| Compound | Space group | System | Method | Work function [eV] | lab value |
|---|---|---|---|---|---|
| Ba₄I₄Te | C2/m | (001) slab, 10.3 Å film | DFT (PBEsol) | 2.62 | - |
| intermetallic AuSn₂ | C2/c | (001) slab, 4.3 Å film | HISS | 4.28 | - |
| intermetallic Mg₄ScRh₅ | P4/mmm | (110) slab, 4.4 Å film | rMS-RPBEl | 3.76 | - |
| intermetallic TaWMo₂ | - | (010) thin film, about 9 Å thick (on the ordered crystal's own axes), with Ti for the outermost Mo | DFT (PBEsol) | 4.76 | - |
| strontium indium germanide Sr₃In₄Ge₂ | C2/m | (010) slab, 4.6 Å film | BEEF-vdW | 3.32 | - |
| strontium platinum gallium germanide Sr₃PtGa₃Ge₂ | P6̄2m | (101̄0) slab, 18.6 Å film | HSE06 hybrid DFT | 2.78 | - |
| CNb₂Se₂ | - | substitutional P on the C site in a sheet, 1 in 9 | r2SCAN+SOC | 5.14 | - |
| MgSc4Ag | - | (101) film, about 13 Å thick, with Zr for the outermost Sc | r2SCAN meta-GGA | 3.42 | - |
| lanthanum zinc gallium germanide LaZn₂GaGe | Imm2 | (010) slab, 4.3 Å film | r2SCAN+SOC | 4.26 | - |
| CHfSiZr | - | (110) thin film, about 12 Å thick (on the ordered crystal's own axes), with Ge for the outermost Si | r2SCAN meta-GGA | 4.70 | - |
| intermetallic Ca₃In₃Sn₂ | Cmcm | (010) slab, 11.6 Å film | HSE06 hybrid DFT | 3.10 | - |
| V | Pm3̄n | (001) slab, 6.5 Å film | MS-PBEl | 4.21 | V (Im-3m): work function 4.3 eV (bulk) |